First-principles data

DFT (PBEsol) gives Cu4PtNb (space group No. 216) a heat of formation of -0.18 eV per atom. r2SCAN meta-GGA gives NiCaSiGe2 (space group No. 107) a heat of formation of -0.44 eV per atom. r2SCAN meta-GGA gives Ca6Al2N (space group C2/m) a heat of formation of -0.41 eV per atom. HSE06 hybrid DFT predicts that Zn4MgSeTe4 (space group No. 44) (remark: doubtful: it includes the strain energy of another functional's geometry) has a heat of formation of -0.75 eV per atom. MACE-MPA-0 (machine-learned potential) predicts that Ga3NPSb (space group No. 156) has a heat of formation of -0.05 eV per atom. DFT-LDA gives AuNi3Fe2 (space group No. 123) (remark: doubtful: it includes the strain energy of another functional's geometry) a heat of formation of 0.07 eV per atom. r2SCAN meta-GGA gives Na6AsPS8 (space group Pm) a heat of formation of -0.96 eV per atom. MACE-MPA-0 (machine-learned potential) gives NaK3S4O10 (space group No. 6) (remark: doubtful: it relaxed to a cell whose proportions differ from the given one's by over 8%) a heat of formation of -1.71 eV per atom.